Computed values

| Compound | Space group | System | Method | Remark | Result | lab value |
|---|---|---|---|---|---|---|
| tetragonal Pb2CaNSb | P4/mmm, #123 | - | PET-OMat-S (machine-learned potential) | - | lowest zone-centre optic mode frequency (negative when imaginary) -209.0 cm⁻¹ | - |
| FeCo3 | Pm-3m | on the lattice of TiCo3 | v2-sregTM | - | density of states within about 0.2 eV of the Fermi energy 0.724 states/eV per atom; Fermi-surface average of vF 4.078 10⁵ m/s; spin polarization near the Fermi level -60.37 %; highest spin moment of any atom 2.676 μ_B | - |
| trigonal Ta4Mo2C3 (tantalum molybdenum carbide) | P3m1, #156 | - | r2SCAN | - | average volume per atom 13.3 Å3/atom | - |
| tetragonal Y4AlS3 (yttrium aluminum sulfide) | I4/mmm, #139 | on the lattice of Y4InS3 | r2SCAN | - | c33 172.3 GPa; c44 35.99 GPa; ν (Hill average) 0.219; polycrystalline longitudinal sound velocity 5.610 km/s; vt (polycrystal) 3.366 km/s; Debye temperature from elastic constants 387.1 K | - |
| SrIrGe3 | I4mm | +1.5% uniaxial strain along [110] | PBEsol | - | density of states within about 0.2 eV of the Fermi energy 0.336 states/eV per atom; strain energy Es 1.379 meV/atom; σ (uniaxial, tension positive) 1.504 GPa | - |
| SrAg4 | I4/mmm | +1.6% biaxial strain in the (100) plane | PBEsol+SOC | - | density of states within about 0.2 eV of the Fermi energy 0.376 states/eV per atom | - |
| Ge3Bi6SbAs2 | C2/m | - | vdW-DF2 | - | E_form 0.19 eV atom⁻¹ | - |
| rhombohedral Cs3TeO3F3 | R3, #146 | - | r2SCAN | - | electron effective mass 0.66 mₑ | - |
| rhombohedral Ni2ZrSnO6 (nickel zirconium tin oxide) | R3, #146 | spins ferromagnetic | sX-LDA | - | electron effective mass 0.40 mₑ | - |
| tetragonal BiO2 (bismuth dioxide) | P42/mnm, #136 | - | LAK | doubtful: it includes the strain energy of another functional's geometry | total-energy difference E − E_C2/c 96.37 meV/atom | - |
| CoPtAuAgSn4 | Cm | - | PET-OMat-S (machine-learned potential) | - | average volume per atom 21.2 Å3/atom | - |
| tetragonal Y-W compound Y2W | I4/mmm, #139 | - | PBEsol | - | average volume per atom 25.3 Å3/atom | - |
| tetragonal Sr2CuFeO3Se | P4/nmm, #129 | - | HSE06 | - | magnetization M 0.62 Bohr magnetons per atom | - |
| orthorhombic Ir2Pd2CoNi3Si4 | Pmm2, #25 | - | SevenNet-0 (machine-learned potential) | - | K0 237 GPa | - |
| tetragonal Ti-Co-Cu compound Ti4CoCu | P4/mmm, #123 | +1% biaxial strain in the (110) plane | LDA (VWN) | - | density of states within about 0.2 eV of the Fermi energy 0.713 states/eV per atom; highest spin moment of any atom 0.000 μ_B | - |
| tetragonal Sc4Rh8Zn2CdGa | I4/mmm, #139 | - | OFR2 | - | density of states within about 0.4 eV of the Fermi energy 0.420 states/eV per atom | - |
| orthorhombic ordered Mg0.25Zn0.75Se0.5Te0.5 | Cmm2, #35 | - | PBEsol | - | electron effective mass 0.11 mₑ | - |
| rhombohedral V2Ta3Nb2C7 (vanadium tantalum niobium carbide) | R3m, #160 | - | r2SCAN | - | average volume per atom 10.6 Å3/atom | - |
| cubic V-Pt compound VPt7 | Fm-3m, #225 | - | PBEsol+DMFT | - | largest persistent d-electron local moment in the paramagnet 1.350 μ_B; max. d-shell μ_inst 2.254 μ_B; quasiparticle mass enhancement 1.441 | - |
| tetragonal Hf-Fe-Al compound HfFeAl5 | P4/mmm, #123 | -3.6% biaxial strain in the (110) plane | MACE-MPA-0 (machine-learned potential) | - | average volume per atom 15.2 Å3/atom | - |
| Ti4MnAu3 | P4/mmm | - | WC | - | density of states within about 0.2 eV of the Fermi energy 0.813 states/eV per atom; spin polarization near the Fermi level 7.82 %; highest spin moment of any atom 0.796 μ_B | - |
| rhombohedral TiInBr6 (titanium indium bromide) | R-3, #148 | - | SevenNet-l3i5 (machine-learned potential) | without LO-TO splitting | highest phonon wavenumber at q = 0 (without LO–TO splitting) 197 cm⁻¹ | - |
| monoclinic Cd-Cu compound Cd8Cu | C2/m, #12 | - | WC | - | density of states within about 0.2 eV of the Fermi energy 0.272 states/eV per atom | - |
| MnCo2Ge | Fm-3m | -2% biaxial strain in the (111) plane | TM | - | density of states within about 0.2 eV of the Fermi energy 0.313 states/eV per atom; Fermi-surface average of vF 5.101 10⁵ m/s; spin polarization near the Fermi level 99.28 %; highest spin moment of any atom 2.987 μ_B | unstrained MnCo2Ge (Fm-3m): ordered moment = 3.61 μB (for Mn, spin moment, neutron scattering) |
| orthorhombic Ti-Fe-Co compound Ti2FeCo2 | Immm, #71 | - | SevenNet-l3i5 (machine-learned potential) | - | lowest zone-centre optic mode frequency (negative when imaginary) -27.16 cm⁻¹ | - |
| BeHgZn2S3Se | Cm | - | r2SCAN+rVV10 | - | mh* (harmonic average over directions) 0.434 mₑ | - |
| monoclinic SnPt4S10 (tin platinum sulfide) | C2/m, #12 | - | r2SCAN+D3(BJ) | - | shortest bond length from S to its first coordination sphere 2.383 Å; longest S bond length in the first coordination shell 2.552 Å | - |
| tetragonal HfMo3N2 (hafnium molybdenum nitride) | P4mm, #99 | - | PET-OMat-S (machine-learned potential) | - | E_form -0.68 eV atom⁻¹ | - |
| ilmenite-type ZnSiO3 | R-3 | - | PBEsol | - | Voigt–Reuss–Hill shear modulus 69.14 GPa; Hill-averaged Young's modulus 186.6 GPa; c11 431.3 GPa; c12 162.9 GPa; c13 99.73 GPa | - |
| MgHgCdTe3 | P3m1 | - | PET-OMAD-S (machine-learned potential) | without LO-TO splitting | highest phonon wavenumber at q = 0 (without LO–TO splitting) 257 cm⁻¹ | - |
| Li2BaSiO4 | I-42m | +2% biaxial strain in the (100) plane, other dimensions held | r2SCAN | - | ⟨dNN⟩ 1.889 Å; shortest bond length from Li to its first coordination sphere 2.099 Å; longest Li bond length in the first coordination shell 2.165 Å | - |
| tetragonal Ti-W-Mn compound Ti4WMn5 | P4/mmm, #123 | - | LDA | - | magnetization M 0.00 Bohr magnetons per atom | - |